| formula | symmetry | system | theory | remark | result |
|---|---|---|---|---|---|
| Mg3Zn8Al | R3m | Ca substituting for Mg (next to 1 Al, 3 Mg and 12 Zn), 8.33% Ca | HSE03 | doubtful | DOS near E_F (about ±0.4 eV) 0.266 states/eV per atom |
| LaRh2Zn5 | No. 71 | Ag substituting for Zn (9-fold site), 1 in 20 | WC | doubtful: it includes the strain energy of another functional's geometry | substitution energy E_sub 0.5 eV |
| Y3PtAuAgIn3 | No. 143 | neutral In self-interstitial, 27-atom cell | optPBE-vdW | - | DOS near E_F (about ±0.4 eV) 0.384 states/eV per atom |
| MnAuSe4 | P2/m | - | DFT-LDA | - | DOS near E_F (about ±0.4 eV) 0.423 states/eV per atom; spin polarisation near the Fermi level -47.46 %; maximum local spin moment 2.175 μB |
| MgCdSTe | Pmm2 | Bi substituting for Te, 1 in 8 | DFT-LDA | - | calculated HOMO-LUMO gap 0.000 eV |
| (10-10) LaNiIn surface | No. 189 | 19.2 Å film | HSE06 hybrid DFT | - | electron work function 2.7 eV |
| (101) Nb3B2 surface | No. 127 | 7.2 Å film | HISS | - | DOS near E_F (about ±0.2 eV) 0.351 states/eV per atom |
| InGaAlP3 | Cc | - | PET-OMat-S+D3(BJ) (machine-learned potential) | - | Θ_D (elastic) 387.1 K |
| Mg2ZnO3 | - | (001) film, about 13 Å thick ({100} on the underlying cubic axes) | BLYP | - | CBM depth below vacuum 3.0 eV |
| Hg2Zn3Se5 | No. 8 | neutral Zn antisite on the Hg site (site 2 of 2), 30-atom cell, from the pure elements | DFT (PBEsol) | - | defect formation enthalpy ΔH_f -1.0 eV |
| Fe3Al2 | Fdd2 | (010) surface, 9.2 Å film | MEAM (force field) | - | specific surface energy 1.9 J/m^2 |
| (010) Ti2N2O surface | No. 36 | 9.0 Å film | r2SCAN meta-GGA | - | specific surface energy 1.5 J/m^2 |